Calculated properties

crystal & space group & system & theory & remark & result \\
\hline
V_Ga close to the interface of Al2O3 on the Ga-terminated (001) face of GaAs & - & 9.0 Å into the GaAs from interface 2, the lower cation-terminated (001) face of GaAs against Al2O3, at a site bonded to 4 As, Fermi level at the VBM of GaAs, against α-Ga & r2SCAN & one site in one model; not checked against measurements & formation energy for a defect charge of -1 3.76 eV; formation energy for a defect charge of -2 3.97 eV; formation energy for a defect charge of -3 4.55 eV \\
amorphous In-Ga-Zn oxide (In:Ga:Zn = 1:3:6) & - & Zn atom (neighbours O at 1.89, 1.95 and 2.02 Å; H at 1.71 Å; nearest metal Zn at 2.86 Å; 1.71 Å from the defect) at interstitial H (charge -1; as H on metal; nearest metals Zn at 1.7 Å, Zn at 1.8 Å, Zn at 1.9 Å, Zn at 2.4 Å and Ga at 3.1 Å) & LAK ΔSCF on r²SCAN geometries & not checked against measurements; a learned potential made the glass; usually not the lowest form at this charge; includes a lasting rearrangement of the glass; without the cell's charged background, about 0.2 eV higher per unit of positive charge & Zn 2p binding energy relative to the average for zinc in the defect-free film 0.21 eV \\
CF3C(O)CHC(CF)O* dissociating to CF2C(O)CHC(CF)O* + F* on Al/Cu-terminated η2-CuAl(001) (b < c < a) & - & - & r²SCAN+rVV10//rev-vdW-DF2 & the same calculation in rev-vdW-DF2 missed its lab check & barrier height from the adsorbed reactant to the transition state 0.23 eV \\
OH-terminated α-cristobalite SiO2(101) with 4.9 single Si-OH groups per nm² & - & band of the Si-O stretch of OH bonded to Si (mixed with the motion of the slab's own bonds; bend of OH bonded to Si; the higher in wavenumber of 2 such; 6 modes per cell) at the reacting site after the step Hf-O-H* + ZrCl4 → Hf-O-ZrCl3* + HCl (earlier: HfCl4 binds at O-H and loses Cl as HCl, then H2O replaces the grafted group's Cl with OH, releasing HCl (three times)), 1.6 nm² cell & rev-vdW-DF2 & such values missed their lab check in r2SCAN+rVV10; the product may have lower forms & intensity-weighted mean harmonic frequency 951 cm⁻¹ \\
amorphous In-Ga-O with In:Ga = 3:1 & - & O atom (bonded to 3 In and 1 Ga; 2.78 Å from the defect) at interstitial H (charge +1; as a hydroxyl; nearest metals Ga at 2.4 Å, In at 2.6 Å, In at 2.7 Å, In at 2.9 Å and In at 3.1 Å) & HSE06 on r²SCAN geometries & such values missed their lab check; a learned potential made the glass & NQCC C_Q for ¹⁷O -2.95 MHz \\
dissociation of adsorbed SiCl4 into adsorbed SiCl3 and Cl on PF3-precovered Co/Si-terminated CoSi(100) (3.4 PF3/nm²) & - & 1.17 nm² cell & harmonic transition-state theory on r²SCAN+rVV10//rev-vdW-DF2 & the same calculation in rev-vdW-DF2 missed its lab check on clean surfaces' barriers; DFT didn't follow the whole path; the slab's lower magnetic state isn't used; may be too fast, as any rise to the separated fragments isn't counted & decadic logarithm of the forward rate coefficient in s⁻¹ at 200 °C 7.2; decadic logarithm of the forward rate coefficient in s⁻¹ at 300 °C 8.0; decadic logarithm of the forward rate coefficient in s⁻¹ at 400 °C 8.6 \\
ordered In0.25Al0.75P & P-43m & interstitial Mg (Mg_i), an ordered alloy & r²SCAN with HSE06 band edges & a lower state may be missing; a further charge may be stable; the guest may have taken a host atom's site & q_min (lowest stable charge state) 0.00 e \\
hexagonal wurtzite Al0.75Sc0.25N with a cation-site Ca fraction of 2.08% and an anion-site O fraction of 2.08% & - & stress-free, one quasi-random Al35Sc12CaN47O cell, uniform polarization reversal through the layered hexagonal structure & HSE06 on r²SCAN+rVV10 geometries & - & theoretical band gap Eg (at the transition state) 3.13 eV \\
Pd(111) with 3.8×10¹⁴ cm⁻² Cl adsorbed on the terrace & - & etch step *PdCl + *Cl → PdCl2(g) (the Pd is an adatom, and takes Cl from the terrace), 1.05 nm² cell & r²SCAN+rVV10 & r2SCAN+rVV10's magnetism here may be an artefact; the saddle may be that of another motion & QTAIM charge of the reacting Cl atom in the transition state -0.42 e \\
cubic GaAs & - & O-Ga pair (O_As–Ga_As), charge 0, spin 1/2, about C1 symmetry, nucleus: As with 4 Ga at 2.46 to 2.52 Å, 3.77 Å from the atom with the most spin & HSE06 & the isotropic part lacks core polarization; in a test radical the isotropic part was over 25% off the all-electron value & ⁷⁵As A-tensor principal value closest to zero 42.7 MHz; principal HFCC A(⁷⁵As), intermediate in magnitude 45.9 MHz; largest-magnitude principal value of the ⁷⁵As hyperfine tensor 126 MHz \\
S in place of one Si atom 5.4 Å below the Sc-terminated ScSi(010) surface & - & axes c < a < b & rev-vdW-DF2 & run without spin, though it may be magnetic & height of the sulfur atom over the uppermost atoms of the pristine surface -5.07 Å; off-site displacement of S 0.32 Å; minimum S–Sc interatomic distance 2.54 Å; minimum S–Si interatomic distance 2.79 Å; Bader net atomic charge Q(S) -1.43 e; greatest distance moved by a host atom 0.13 Å \\
CHCHC* dissociation into C2H2* and C* on Rh(100) & - & - & optB88-vdW//rev-vdW-DF2 & not checked against measurements & energy of reaction with all species adsorbed separately -1.09 eV \\
ordered Hf0.5Zr0.5O2 & Pc & Y-Sc pair (Y_Zr–Sc_Hf), polar orthorhombic phase, Hf and Zr in alternate (001) planes, charge 0 & r2SCAN & - & net Bader charge of one oxygen atom located 1.1 Å from the centre of the defect -1.33 e; net Bader charge of one oxygen atom located 1.7 Å from the centre of the defect -0.77 e; net Bader charge of one oxygen atom located 1.8 Å from the centre of the defect -0.69 e; net Bader charge of one oxygen atom located 2.7 Å from the centre of the defect -1.33 e; mean Bader charge on 2 O atoms at 2.8 Å from the defect centre -1.33 e; net Bader charge of one oxygen atom located 2.9 Å from the centre of the defect -1.36 e \\
gaseous 1,3,5-C6H3F3 & - & name: 1,3,5-trifluorobenzene & binary-encounter-Bethe (BEB) theory on G0W0 levels//ωB97X-D3(BJ) & this method missed its lab check & σ_max (total electron-impact ionization) 14.7 Å² \\
a shorted capacitor of tetragonal (P4mm) PbZr0.5Ti0.5O3 (001) between SrO-ended SrVO3(001) electrodes & - & 17 cation planes thick, ending in (Zr,Ti)O2, ordered alloy, cubic perovskite SrVO3 strained to fit the film, abrupt single-domain model, at the interface that the polarization points away from & r²SCAN+rVV10 & not checked against measurements & d(outermost film cations–first electrode plane) 2.14 Å; buckling of the first electrode layer 0.28 Å; areal charge density σ of the nearer electrode half from Bader analysis 2.52 e/nm²; avg. Bader charge, outermost film O -1.33 e; maximum height of the film's O atoms above its outermost cation plane 0.34 Å \\
tetragonal (P42/nmc) HfO2 with Se on 3.12% of the anion sites & - & stress-free, Hf32O62Se2 cell & r²SCAN+rVV10 & the tetragonal cell is distorted, and is tetragonal only on average & mass density ρ 10.350 g cm⁻³; effective frequency of the polar phonons 231 cm⁻¹ \\